1. cesium potassium gold arsenide Cs3K2AuAs2, (11-20) thin film, ~9 Å thick, indexed on the ordered crystal's axes, outermost Au replaced by Cu: r²SCAN ionisation energy 2.12 eV
2. ordered Cs0.6Rb0.4I(100) (space group C2/m), film thickness 7.6 Å: PBEsol surface formation energy 0.23 J/m^2
3. titanium tungsten molybdenum telluride Ti2WMoTe8 (space group P-6m2), neutral Ti vacancy defect (VTi), 48-atom supercell, elemental reference states: rVV10 (remark: doubtful: the cell, or its vacuum, may be too small for this result) defect formation enthalpy ΔH_f 2.54 eV
4. Ta-W-Zn compound Ta5W4Zn, (101) thin film, approx. thickness: 13 Å, orientation: {510} (parent cubic basis), substitution: V for outermost Ta: HSE06 (remark: doubtful) workfunction 3.81 eV
5. Zr-Cu-Ga compound ZrCuGa (space group Pnma), (010) facet, film thickness 8.3 Å: GAM density of states N(E) averaged over approximately E_F ± 0.2 eV 0.925 states/eV per atom
6. barium scandium gold sulfide BaScAuS3 (space group Cmcm), neutral S vacancy defect (VS) (3-fold site), 36-atom supercell, elemental reference states: mBEEF (remark: doubtful: it includes the strain energy of another functional's geometry) defect formation enthalpy ΔH_f 1.42 eV
7. Mg-Pt-Ga compound Mg2Pt3Ga2 (space group R-3m), neutral Ga self-interstitial (Ga(i)), simulation box of 28 atoms: HSE06 density of states N(E) averaged over approximately E_F ± 0.4 eV 0.171 states/eV per atom
8. rhodium silver fluoride RhAg2F8 (space group C2/m): PBEsol bulk elastic modulus 36 GPa